Computed values

1. clean CoSi2(111) surface with Si–Co–Si trilayer termination, surface Co atom (bonded to 7 Si, and to O of the adsorbate; 0.6 Å below the adsorbate-free surface's top heavy atom) beside reacted H2O2 (split into OH (on Si) and OH (on Co and Si)), surface coverage 0.91 nm⁻²: RPBE ΔSCF on r²SCAN+rVV10 geometries (remark: its lab check passed, but had no case like this; other products may be lower) core-level Co 2p3/2 binding-energy shift (relative to the substrate's own line) -0.31 eV